Computed values

Task: estimate the HISS result for a tetragonal Ti$_{2}$GeO$_{6}$(001) slab in P4$_{2}$/mnm (13.2 Å thin film).
Answer: CBM depth below vacuum 3.6 eV

Q: What does PBE0 give for rhombohedral FeLa$_{2}$LiO$_{6}$ in R$\bar{3}$ (remark: not the ground state)?
A: The calculated widest DOS gap near the Fermi level E$_{F}$ is 3.397 eV, the calculated energy of the lowest unoccupied state relative to the highest occupied state is 3.397 eV and the maximum atom-resolved spin moment is 2.707 μB.

Q: What does r2SCAN+D3(BJ)-ATM give for triclinic Zr$_{3}$Hf$_{9}$N$_{5}$F in P1 (far configuration)?
A: The density of states within about 0.4 eV of the Fermi energy is 0.523 states/eV per atom.

Q: What does GGA-PBEsol give for an orthorhombic WV$_{3}$(001) slab in Cmcm (4.3 Å thin film)?
A: The calculated bandgap energy is 0.0 eV.

Task: estimate the PET-OMat-S (machine-learned potential) result for orthorhombic In$_{4}$AuIrSr$_{2}$ in Amm2.
Answer: bulk modulus 50 GPa

Q: What does HSE give for an orthorhombic Rh$_{5}$Ge$_{2}$Si(100) slab in Pbam (5.4 Å thin film)?
A: The calculated bandgap energy is 0.0 eV.

Task: estimate the HSE result for monoclinic Tl$_{4}$SiS$_{4}$ in Cc.
Answer: calculated widest DOS gap near the Fermi level E$_{F}$ 2.664 eV and calculated energy of the lowest unoccupied state relative to the highest occupied state 2.664 eV
As measured, Tl4SiS4 (phase not stated) has a band gap of 2.2 eV.

Q: What does rev-vdW-DF2 give for W4SeS2Te5 in Cm?
A: The ΔH$_{f}$ is -0.3 eV atom⁻¹.

Q: What does HSE give for an orthorhombic SnKH(100) slab in Ama2 (9.3 Å thin film)?
A: The calculated lowest direct band-gap energy E$_{dir}$ is 0.605 eV.

Task: estimate the SCAN result for cubic GaPtZrLi in F$\bar{4}$3m.
Answer: calculated widest DOS gap near the Fermi level E$_{F}$ 1.568 eV and calculated energy of the lowest unoccupied state relative to the highest occupied state 1.568 eV

Q: What does SOGGA give for orthorhombic WSi$_{3}$O$_{8}$ in Immm (remark: doubtful: the cell and its end members may not have kept one structure)?
A: The mixing enthalpy with respect to P42/mnm SiO$_{2}$ and P42/mnm WO$_{2}$ is 200.7 meV per atom.

Q: What does LDA give for a neutral C interstitial ($\mathrm{C_{i}}$) in rhombohedral Al$_{2}$V$_{5}$C$_{3}$ in R$\bar{3}$m (simulation box of 40 atoms)?
A: The density of states within about 0.4 eV of the Fermi energy is 0.546 states/eV per atom.

Q: What does HSE give for a Re dopant on a Ge site ($\mathrm{Re_{Ge}}$) (site 1 of 3) in triclinic CaGe$_{2}$O$_{5}$ (1-in-8 replacement)?
A: The cell parameter a is 5.583 Å, the cell length b is 5.459 Å, the c lattice constant is 6.999 Å, the ⟨d⟩ from the doped site to its 6 NNs is 2.008 Å and the volume change per atom is 2.363 %.

Q: What does LDA give for OsOCl2 in Immm?
A: The density of states within about 0.2 eV of the Fermi energy is 0.221 states/eV per atom and the avg. Fermi velocity v$_{F}$ is 8.086 10⁵ m/s.

Q: What does HSE give for a Mn dopant on a Cu site ($\mathrm{Mn_{Cu}}$) in cubic CuBC$_{4}$N$_{4}$ in P$\bar{4}$3m (1-in-4 replacement) (remark: doubtful: the run may have ended in a false, metastable or unconverged electronic or spin state)?
A: The calculated energy of the lowest unoccupied state relative to the highest occupied state is 0.476 eV.

Task: estimate the PET-OMat-S (machine-learned potential) result for rhombohedral Sn$_{4}$AuPt$_{2}$ in R$\bar{3}$m.
Answer: G$_{VRH}$ 23.81 GPa, Young's modulus E in the Hill approximation 65.68 GPa, elastic stiffness coefficient c$_{11}$ 116.1 GPa, elastic stiffness coefficient c$_{12}$ 75.51 GPa, elastic stiffness coefficient c$_{13}$ 68.15 GPa and elastic stiffness coefficient c$_{33}$ 167.1 GPa

Task: estimate the r²SCAN result for a Ga dopant on a Ge site ($\mathrm{Ga_{Ge}}$) in hexagonal IrTiGe in P$\bar{6}$m2 (1-in-12 replacement).
Answer: cell parameter a 4.257 Å, c lattice constant 2.862 Å, ⟨d⟩ from the doped site to its 3 NNs 2.470 Å and volume change per atom 0.029 %

Task: estimate the rev-vdW-DF2 result for a neutral Sn monovacancy ($\mathrm{V_{Sn}}$) (site 2 of 3) in trigonal Sn$_{3}$HfS$_{4}$Se$_{4}$ in P3m1 (36-atom supercell, referenced to the pure elements).
Answer: ΔE$_{f}$ 2.6 eV

Task: estimate the AM05 result for chalcopyrite GaCuSe$_{2}$.
Answer: calculated energy of the lowest unoccupied state relative to the highest occupied state 0.187 eV

Task: estimate the LDA result for a Cd dopant on an In site ($\mathrm{Cd_{In}}$) (site 3 of 3) in orthorhombic In$_{3}$N$_{2}$P in Cmc2$_{1}$ (1-in-12 replacement).
Answer: density of states within about 0.4 eV of the Fermi energy 0.126 states/eV per atom

Task: estimate the r²SCAN result for a slab cut parallel to the (100) plane of Ga$_{3}$Co$_{4}$V (~8 Å thick ({110} of the parent cubic lattice), outermost Co replaced by Cu).
Answer: net spin moment 0.3 Bohr magnetons per atom

Task: estimate the HSE result for tetragonal Ga$_{3}$NiSr in I4mm.
Answer: bulk modulus 68 GPa

Q: What does r²SCAN give for monoclinic In$_{6}$N$_{3}$PAs$_{2}$ in Cm?
A: The cell parameter a is 14.42 Å, the cell length b is 3.883 Å and the c lattice constant is 9.328 Å.

Task: estimate the mBEEF result for the neutral H interstitial ($\mathrm{H_{i}}$) in hexagonal Cr$_{2}$Ti$_{3}$Si$_{3}$ in P6$_{3}$/mcm (32-atom supercell, referenced to the pure elements) (remark: doubtful: it includes the strain energy of another functional's geometry).
Answer: ΔE$_{f}$ -0.4 eV